DFT results

litharge (plumbous oxide), freestanding sheet, 1L nanosheet by rev-vdW-DF2 -> electron effective mass 0.43 m₀
SnGe2Si9 (P31m) by r2SCAN meta-GGA -> electron effective mass 0.28 m₀
Mg3CdZn2O6 (P3m1, No. 156) by PBE+D3(BJ) -> electron effective mass 0.30 m₀
In2Al2P3As (Cm) by GGA-PBE -> electron effective mass 0.10 m₀
Ti4Ni3PtSi4 (P-43m, No. 215) by TASK -> electron effective mass 0.89 m₀
Ti2SnSiO8 (I-4m2) by mBJ -> electron effective mass 3.39 m₀
δ-gallium monoselenide (P63mc, No. 186) by GLLB-SC -> electron effective mass 0.13 m₀; vs lab value: GaSe (hexagonal, P63/mmc): electron mass = 0.5 m_e (in the basal plane)
Sc2AsPO8 (I-4m2) by GGA-PBEsol (remark: doubtful) -> electron effective mass 0.91 m₀
Y2AgAuTi4O12 (Pm) by GGA-PBEsol -> electron effective mass 6.11 m₀
WSSe (P-3m1, No. 164), freestanding sheet, 1L nanosheet by rev-vdW-DF2 (remark: doubtful) -> electron effective mass 0.35 m₀
Si3Sn2C (P321, No. 150) by r2SCAN meta-GGA -> electron effective mass 0.40 m₀
MoO3-II (P21/m), sheet, 2 layers by vdW-DF-cx -> electron effective mass 0.58 m₀
CaCdC2O6 (P21/c) by r2SCAN meta-GGA -> electron effective mass 0.77 m₀
SnSi2Ge3 (Imm2, No. 44) by r2SCAN meta-GGA -> electron effective mass 0.27 m₀
rhombohedral dibismuth triselenide, freestanding sheet, layer count 2 by PBE+D3(BJ) -> electron effective mass 0.10 m₀
Sn5ZnO6 (Pmm2, No. 25) by PBE+D3(BJ) (remark: doubtful: the gap is so narrow that the bands may be inverted) -> electron effective mass 0.44 m₀